compound & space group & system & functional & remark & result \\
\hline
MoGeSi & I4mm & (110) surface, 6.9 Å film & WC & - & density of states within about 0.2 eV of the Fermi energy 0.740 states/eV per atom \\
Ru3Ag & P4/mmm & - & PBEsol & without LO-TO splitting & top zone-centre optical mode 208 cm^-1 \\